Cd4SnSe5 (R-3m) / DFT-LDA / cell volume per atom: 22.6 Å3/atom